DFT results

Q: What does DD-RSH-CAM give for a tin-on-calcium antisite (Sn$_{\mathrm{Ca}}$) in Ca$_{2}$SnO$_{4}$ (space group Imma) (site 4a at 0 0 0) (remark: further charges may be stable)?
A: The (+1/+2) CTL below the CBM is 0.35 eV.

Q: What does r²SCAN with HSE06 band edges give for a hydrogen interstitial (H$_{\mathrm{i}}$) in ZnGa$_{3}$ON$_{3}$ (space group P1)?
A: The donor ionization energy (0/+1) is 0.03 eV.

Q: What does r²SCAN with HSE06 band edges give for La on Sr's site in Sr2RhSbO6 (space group P21/c)?
A: The donor ionization energy (0/+1) is 0.10 eV.

Task: estimate the r²SCAN+rVV10 with HSE06 band edges result for manganese on the antimony site (Mn$_{\mathrm{Sb}}$) in Sb$_{2}$S$_{3}$ (space group C2/m) (site 4i at 0.13 0 0.49) (remark: further charges may be stable).
Answer: donor ionization energy (0/+1) 1.38 eV, acceptor ionization energy (−1/0) 0.61 eV and (−1/0) CTL below the CBM 0.99 eV